First-principles data

Task: estimate the r2SCAN molecular dynamics result for the recoil ejection of Si(OH) from the surface of α-cristobalite SiO2(101) with 4.9 single silanols per nm² (kick along the outward normal to the group Si(OH) as a whole, which has 3 Si-O bonds to the surface and whose Si lies 1.59 Å below the highest atom, 1.63 nm² cell at 0 K, one trajectory after a recoil of 25.19 eV).
Answer: local moment μ(Si(OH)) (within atomic spheres, t = 5.23 fs) 0.00 Bohr magnetons, local moment μ(Si(OH)) (within atomic spheres, t = 10.66 fs) 0.00 Bohr magnetons, local moment μ(Si(OH)) (within atomic spheres, t = 17.54 fs) 0.32 Bohr magnetons, local moment μ(Si(OH)) (within atomic spheres, t = 25.41 fs) 0.38 Bohr magnetons, local moment μ(Si(OH)) (within atomic spheres, t = 34.8 fs) 0.07 Bohr magnetons and local moment μ(Si(OH)) (within atomic spheres, t = 45.87 fs) 0.01 Bohr magnetons